Simulation summary

[HSE] InAl3As4 (P-43m), P on Al's site, an ordered alloy: transition level above valence band (+2/+1) = 0.83 eV, transition level below conduction band (+2/+1) = 1.32 eV, transition level above valence band (+1/0) = 1.16 eV, transition level below conduction band (+1/0) = 0.99 eV, transition level above valence band (0/-1) = 1.69 eV, transition level below conduction band (0/-1) = 0.46 eV
[DD-RSH-CAM] Al2MgO4 spinel (#227), silicon incorporated on the magnesium sublattice (remark: the host's gap may be too wide): transition level above valence band (+2/0) = 7.70 eV, transition level below conduction band (+2/0) = 1.54 eV
[DD-r²SCAN] 3C-SiC, nitrogen in an interstitial position, total magnetic moment 1 μB for q = +2 and 0 μB for q = +1 (remark: the spin is unsure; a lower electronic state was found): transition level above valence band (+2/+1) = 0.56 eV, transition level below conduction band (+2/+1) = 2.04 eV
[DD-r²SCAN] monoclinic ZrO2, nitrogen in an interstitial position, spin magnetic moments of 1 and 0 μB in charge states +4 and +3, respectively, metastable in charge state +4 (remark: one charge is never the lowest (negative U); the host itself traps this carrier about as well): transition level above valence band (+4/+3) = 0.41 eV, transition level below conduction band (+4/+3) = 5.60 eV